Calculated properties

Zr5AlPb2 (I4/mcm), (101) surface, 4.9 Å film; r²SCAN; mean distance to the nearest neighbour 2.876 Å; distance between the film's outermost nuclei 3.578 Å; shortest distance between two atoms 2.722 Å
HfAu5 (100) surface (C2/m, No. 12), d_slab = 13.2 Å; r²SCAN; mean distance to the nearest neighbour 2.840 Å; distance between the film's outermost nuclei 11.76 Å; shortest distance between two atoms 2.796 Å
RuRh2Co2Al5 (010) surface (Cm, No. 8), d_slab = 8.2 Å; r²SCAN; mean distance to the nearest neighbour 2.470 Å; distance between the film's outermost nuclei 6.276 Å; shortest distance between two atoms 2.392 Å
Nb4SiBi2 (101) surface (I4/mcm, No. 140), d_slab = 11.1 Å; r²SCAN; mean distance to the nearest neighbour 2.656 Å; distance between the film's outermost nuclei 10.19 Å; shortest distance between two atoms 2.482 Å
gamma-FeSi2 (110) surface, d_slab = 5.7 Å; r²SCAN; mean distance to the nearest neighbour 2.273 Å; distance between the film's outermost nuclei 3.884 Å; shortest distance between two atoms 2.249 Å
PdAuIn (11-20) surface (R-3m, No. 166), d_slab = 6.6 Å; r²SCAN; mean distance to the nearest neighbour 2.706 Å; distance between the film's outermost nuclei 4.795 Å; shortest distance between two atoms 2.640 Å
BaSr4Zn (P4/mmm), (110) surface, 8.5 Å film; r²SCAN; mean distance to the nearest neighbour 3.759 Å; distance between the film's outermost nuclei 6.493 Å; shortest distance between two atoms 3.239 Å
MgZrPdAg (110) surface (F-43m, No. 216), d_slab = 4.6 Å; r²SCAN; mean distance to the nearest neighbour 2.749 Å; distance between the film's outermost nuclei 3.252 Å; shortest distance between two atoms 2.592 Å
NiAu8 (001) surface (I4/mmm, No. 139), d_slab = 4.0 Å; GGA-PBEsol; mean distance to the nearest neighbour 2.704 Å; distance between the film's outermost nuclei 2.136 Å; shortest distance between two atoms 2.625 Å
Hf4ZrS4Se6 (Cm, No. 8), isolated sheet, 2 monolayers; r2SCAN+D3(BJ); mean distance to the nearest neighbour 2.590 Å; height between the outermost atoms 9.340 Å; mean spacing of the layers 6.122 Å
PdF4 (Fdd2), (100) surface, 13.8 Å film; GGA-PBEsol; mean distance to the nearest neighbour 1.886 Å; distance between the film's outermost nuclei 13.59 Å; shortest distance between two atoms 1.842 Å
Ti2TaNi (110) surface (P4/mmm, No. 123), d_slab = 6.3 Å; r²SCAN; mean distance to the nearest neighbour 2.579 Å; distance between the film's outermost nuclei 4.211 Å; shortest distance between two atoms 2.422 Å